{"formula": "low-density a-InGaZnO₄ model with ρ = 5.24 g·cm⁻³", "case": "O atom (of a hydroxyl; neighbours Zn at 1.96 Å (which has 4 O), In at 2.13 Å (5 O); H at 0.966 Å; 0.97 Å from the defect) at interstitial H (charge +1; as a hydroxyl; nearest metals Zn at 2.5 Å, In at 2.7 Å, Ga at 3.2 Å, Ga at 3.4 Å and Zn at 3.5 Å), broadening width 1 eV, energies corrected to reproduce the experimental peak in ZnO", "xc": "r2SCAN with half a core hole", "remark": "not checked against measurements; a learned potential made the glass", "peak cross-section of the O K-edge absorption (1st of 4 peaks) [Mb]": 1.24, "peak cross-section of the O K-edge absorption (2nd of 4 peaks) [Mb]": 0.95, "peak cross-section of the O K-edge absorption (3rd of 4 peaks) [Mb]": 0.63, "peak cross-section of the O K-edge absorption (4th of 4 peaks) [Mb]": 0.61}
{"formula": "amorphous Ga-Zn mixed oxide with a molar Ga-to-Zn ratio of 1:2", "case": "O atom (neighbours Ga at 1.89 Å (which has 4 O), Zn at 1.99 Å (4 O), Zn at 2.00 Å (4 O), Zn at 2.11 Å (4 O)), pristine, quenched model 6, 1 eV broadening, energies calibrated against the measured ZnO peak", "xc": "r2SCAN with a full core hole", "remark": "not checked against measurements; a learned potential made the glass", "peak cross-section of the O K-edge absorption (1st of 3 peaks) [Mb]": 0.98, "peak cross-section of the O K-edge absorption (2nd of 3 peaks) [Mb]": 1.24, "peak cross-section of the O K-edge absorption (3rd of 3 peaks) [Mb]": 0.42}
{"formula": "amorphous Ga-Zn oxide (Ga:Zn = 5:1)", "case": "O atom (neighbours Ga at 1.83 Å (which has 5 O), Ga at 1.84 Å (4 O), Zn at 2.01 Å (5 O)), defect-free, quenched sample 8, 1 eV broadening, energy scale calibrated to ZnO's measured peak", "xc": "LAK with a full core hole on r2SCAN geometries", "remark": "not checked against measurements; a learned potential made the glass", "peak cross-section of the O K-edge absorption (1st of 3 peaks) [Mb]": 0.90, "peak cross-section of the O K-edge absorption (2nd of 3 peaks) [Mb]": 0.95, "peak cross-section of the O K-edge absorption (3rd of 3 peaks) [Mb]": 0.34}
{"formula": "amorphous In-Zn mixed oxide with a molar In-to-Zn ratio of 1:5", "case": "O atom (neighbours Zn at 1.88 Å (which has 4 O), Zn at 1.94 Å (5 O), Zn at 1.98 Å (4 O), Zn at 2.01 Å (4 O)), pristine, quenched model 4, 1 eV broadening, energies calibrated against the measured ZnO peak", "xc": "r2SCAN with half a core hole", "remark": "not checked against measurements; a learned potential made the glass", "peak cross-section of the O K-edge absorption (1st of 4 peaks) [Mb]": 0.79, "peak cross-section of the O K-edge absorption (2nd of 4 peaks) [Mb]": 1.10, "peak cross-section of the O K-edge absorption (3rd of 4 peaks) [Mb]": 0.96, "peak cross-section of the O K-edge absorption (4th of 4 peaks) [Mb]": 0.49}
{"formula": "amorphous In-Ga oxide (In:Ga = 1:1)", "case": "O atom (neighbours Ga at 1.89 Å (which has 4 O), Ga at 1.89 Å (4 O), Ga at 1.98 Å (5 O)), defect-free, quenched sample 7, 1 eV broadening, energy scale calibrated to ZnO's measured peak", "xc": "LAK with a full core hole on r2SCAN geometries", "remark": "not checked against measurements; a learned potential made the glass", "peak cross-section of the O K-edge absorption (1st of 2 peaks) [Mb]": 1.26, "peak cross-section of the O K-edge absorption (2nd of 2 peaks) [Mb]": 0.88}
{"formula": "amorphous In-Ga oxide (In:Ga = 2:1)", "case": "O atom (of a hydroxyl; neighbours In at 2.19 Å (which has 6 O), In at 2.23 Å (6 O), In at 2.40 Å (5 O); H at 0.980 Å; 0.98 Å from the defect) at interstitial H (charge +1; as a hydroxyl; nearest metals In at 2.6 Å, In at 2.6 Å, In at 2.9 Å, In at 3.2 Å and Ga at 3.4 Å), 1 eV broadening, energy scale calibrated to ZnO's measured peak", "xc": "r2SCAN with half a core hole", "remark": "not checked against measurements; a learned potential made the glass", "peak cross-section of the O K-edge absorption (1st of 3 peaks) [Mb]": 0.77, "peak cross-section of the O K-edge absorption (2nd of 3 peaks) [Mb]": 1.47, "peak cross-section of the O K-edge absorption (3rd of 3 peaks) [Mb]": 0.42}
{"formula": "amorphous In-Zn mixed oxide with a molar In-to-Zn ratio of 1:2", "case": "O atom (neighbours Zn at 1.97 Å (which has 4 O), Zn at 1.99 Å (4 O), In at 2.11 Å (5 O), In at 2.23 Å (6 O)), pristine, quenched model 6, 1 eV broadening, energies calibrated against the measured ZnO peak", "xc": "LAK with a full core hole on r2SCAN geometries", "remark": "not checked against measurements; a learned potential made the glass", "peak cross-section of the O K-edge absorption (1st of 4 peaks) [Mb]": 0.90, "peak cross-section of the O K-edge absorption (2nd of 4 peaks) [Mb]": 0.94, "peak cross-section of the O K-edge absorption (3rd of 4 peaks) [Mb]": 0.73, "peak cross-section of the O K-edge absorption (4th of 4 peaks) [Mb]": 0.45}
{"formula": "amorphous In-Ga-Zn oxide (In:Ga:Zn = 2:1:2)", "case": "O atom (neighbours Ga at 1.90 Å (which has 4 O), Zn at 2.02 Å (4 O), In at 2.13 Å (5 O), In at 2.32 Å (5 O); 1.67 Å from the defect) at an O vacancy (charge +2; the missing O was bonded to 2 In, 1 Ga and 1 Zn; nearest metals Ga at 1.6 Å, Zn at 2.1 Å, In at 2.6 Å, In at 2.8 Å and Zn at 3.4 Å), 1 eV broadening, energy scale calibrated to ZnO's measured peak", "xc": "r2SCAN with a full core hole", "remark": "not checked against measurements; a learned potential made the glass", "peak cross-section of the O K-edge absorption (1st of 4 peaks) [Mb]": 1.16, "peak cross-section of the O K-edge absorption (2nd of 4 peaks) [Mb]": 0.67, "peak cross-section of the O K-edge absorption (3rd of 4 peaks) [Mb]": 0.46, "peak cross-section of the O K-edge absorption (4th of 4 peaks) [Mb]": 0.48}
{"formula": "amorphous In-Ga mixed oxide with a molar In-to-Ga ratio of 1:2", "case": "O atom (neighbours Ga at 1.88 Å (which has 5 O), Ga at 2.02 Å (6 O), In at 2.17 Å (6 O), In at 2.33 Å (6 O); 2.68 Å from the defect) at an O vacancy (charge +2; the missing O was bonded to 1 In and 2 Ga; nearest metals Ga at 2.1 Å, In at 2.1 Å, Ga at 2.2 Å, Ga at 2.6 Å and Ga at 3.4 Å), broadening width 1 eV, energies corrected to reproduce the experimental peak in ZnO", "xc": "LAK with a full core hole on r2SCAN geometries", "remark": "not checked against measurements; a learned potential made the glass; includes a lasting rearrangement of the glass", "peak cross-section of the O K-edge absorption (1st of 4 peaks) [Mb]": 1.13, "peak cross-section of the O K-edge absorption (2nd of 4 peaks) [Mb]": 0.59, "peak cross-section of the O K-edge absorption (3rd of 4 peaks) [Mb]": 0.62, "peak cross-section of the O K-edge absorption (4th of 4 peaks) [Mb]": 0.35}
{"formula": "amorphous InGaZnO_x (In/Ga/Zn molar ratio 1/1/2)", "case": "O atom (neighbours Ga at 1.82 Å (which has 4 O), Zn at 1.95 Å (4 O), In at 2.11 Å (5 O)), pristine, quenched model 5, 1 eV broadening, energies calibrated against the measured ZnO peak", "xc": "LAK with a full core hole on r2SCAN geometries", "remark": "not checked against measurements; a learned potential made the glass", "peak cross-section of the O K-edge absorption (1st of 3 peaks) [Mb]": 0.94, "peak cross-section of the O K-edge absorption (2nd of 3 peaks) [Mb]": 0.88, "peak cross-section of the O K-edge absorption (3rd of 3 peaks) [Mb]": 0.38}
{"formula": "amorphous InGaZnO_x (In/Ga/Zn molar ratio 3/1/1)", "case": "O atom (neighbours Ga at 1.90 Å (which has 4 O), In at 2.15 Å (5 O), In at 2.32 Å (6 O), In at 2.32 Å (6 O); 2.04 Å from the defect) at an O vacancy (charge +2; the missing O was bonded to 2 In and 1 Ga; nearest metals Ga at 1.8 Å, In at 2.0 Å, In at 2.5 Å, In at 3.4 Å and Zn at 3.5 Å), broadening width 1 eV, energies corrected to reproduce the experimental peak in ZnO", "xc": "LAK with a full core hole on r2SCAN geometries", "remark": "not checked against measurements; a learned potential made the glass; includes a lasting rearrangement of the glass", "peak cross-section of the O K-edge absorption (1st of 3 peaks) [Mb]": 1.27, "peak cross-section of the O K-edge absorption (2nd of 3 peaks) [Mb]": 0.73, "peak cross-section of the O K-edge absorption (3rd of 3 peaks) [Mb]": 0.35}
{"formula": "amorphous In-Zn oxide (In:Zn = 2:1)", "case": "O atom (neighbours In at 2.16 Å (which has 6 O), In at 2.19 Å (6 O), In at 2.20 Å (6 O), In at 2.39 Å (5 O)), defect-free, quenched sample 5, 1 eV broadening, energy scale calibrated to ZnO's measured peak", "xc": "LAK with a full core hole on r2SCAN geometries", "remark": "not checked against measurements; a learned potential made the glass", "peak cross-section of the O K-edge absorption (1st of 3 peaks) [Mb]": 0.83, "peak cross-section of the O K-edge absorption (2nd of 3 peaks) [Mb]": 0.78, "peak cross-section of the O K-edge absorption (3rd of 3 peaks) [Mb]": 0.51}